DFT results

Calculations on Rb3VSe4 (I-42m) with PW91 (remark: doubtful: it includes the strain energy of another functional's geometry) yield a formation energy per atom of -1.00 eV per atom. Calculations on Mg14VGa (Amm2) with r2SCAN meta-GGA (remark: doubtful: it includes the strain energy of another functional's geometry) yield a formation energy per atom of 0.03 eV per atom. With DFT-LDA, we obtain for ordered Ge0.5Si0.5O2 (Immm) (remark: doubtful: it includes the strain energy of another functional's geometry) a formation energy per atom of -2.52 eV per atom. With r2SCAN meta-GGA, we obtain for Pb2Bi2Te5 (Cm) (remark: doubtful: it includes the strain energy of another functional's geometry) a formation energy per atom of -0.31 eV per atom. When Pb2Bi2Te5 (P-3m1) is measured, the formation enthalpy is -225 kJ/mol.